r2SCAN run on aluminum nitride(0001) surface (P63mc), wurtzite structure, 19.9 Å slab, with a stepped cut in a cell of 6.21 × 6.21 Å at 60°, on one of the slab's two faces, for the outermost N atom (remark: may depend on the slab's thickness) finished: Bader charge = -2.35 e, shortest N-Al distance = 1.786 Å
r2SCAN run on germanium(111) surface (Fd-3m), 29.5 Å slab, cut between atomic planes 2.46 Å apart, reconstructed in a cell of 4.02 × 6.96 Å, on one of the slab's two faces, for the Ge atom 1.48 Å below the outermost atom finished: Bader charge = 0.02 e, shortest Ge-Ge distance = 2.467 Å
r2SCAN run on lithium niobate(10-11) surface (R3c), LiNbO3-type structure, 16.9 Å slab, with a stepped cut in a cell of 5.50 × 9.11 Å at 94°, on one of the slab's two faces, for the O atom 0.45 Å below the outermost atom (remark: may depend on the slab's thickness; the slab may have begun to change phase, so it may depend on the thickness) finished: Bader charge = -1.13 e, shortest O-Nb distance = 1.772 Å
r2SCAN run on hafnium carbide(111) surface (Fm-3m), 16.1 Å slab, with a stepped cut in a cell of 6.56 × 6.56 Å at 60°, on one of the slab's two faces, for the C atom 2.31 Å below the outermost atom (remark: r2SCAN probably overstates the clean faces' magnetism; may depend on the slab's thickness) finished: Bader charge = -2.12 e, shortest C-Hf distance = 2.314 Å, atomic magnetic moment = 0.03 μB
r2SCAN run on silicon(110) surface (Fd-3m), 19.2 Å slab, with a stepped cut in a cell of 7.69 × 10.88 Å, on one of the slab's two faces, for the Si atom 0.01 Å below the outermost atom (remark: the clean faces are a reconstruction, which may need heat to form) finished: Bader charge = 0.15 e, shortest Si-Si distance = 2.29 Å
r2SCAN run on cobalt aluminide(211) surface (Pm-3m), 16.1 Å slab, with a stepped cut in a cell of 4.88 × 7.98 Å, for the Co atom 1.17 Å below the outermost atom finished: Bader charge = -1.79 e, shortest Co-Al distance = 2.363 Å